Computed values

Boltzmann equation in PET-OMat, on a structure that the potential relaxed and DFT didn't predicts that zinc gallate (Fd-3m, No. 227) (temperature: 300) has a mean lattice thermal conductivity at 300 K by the Boltzmann equation in a learned potential of 18.52 W/(m K), a lattice thermal conductivity in its best direction at 300 K by the Boltzmann equation in a learned potential of 18.52 W/(m K), a lattice thermal conductivity in its worst direction at 300 K by the Boltzmann equation in a learned potential of 18.52 W/(m K), a ratio of the best direction's lattice thermal conductivity to the worst's at 300 K by the Boltzmann equation in a learned potential of 1.00, a mean lattice thermal conductivity with one isotope of each element at 300 K by the Boltzmann equation in a learned potential of 18.79 W/(m K) and a mean width of the phonons, as a share of their frequency, at 300 K by the Boltzmann equation in a learned potential of 1.70 %. Experimentally, ZnGa2O4 (Fd-3m) has a thermal conductivity of 22.13 W/(m K) (spinel, single crystal, 298 K).

Boltzmann equation in PET-OMat, on a structure that the potential relaxed and DFT didn't predicts that PrZnSbO (P4/nmm) (temperature: 300) has a mean lattice thermal conductivity at 300 K by the Boltzmann equation in a learned potential of 2.32 W/(m K), a lattice thermal conductivity in its best direction at 300 K by the Boltzmann equation in a learned potential of 3.08 W/(m K), a lattice thermal conductivity in its worst direction at 300 K by the Boltzmann equation in a learned potential of 0.78 W/(m K), a ratio of the best direction's lattice thermal conductivity to the worst's at 300 K by the Boltzmann equation in a learned potential of 3.96, a mean lattice thermal conductivity with one isotope of each element at 300 K by the Boltzmann equation in a learned potential of 2.32 W/(m K) and a mean width of the phonons, as a share of their frequency, at 300 K by the Boltzmann equation in a learned potential of 3.66 %.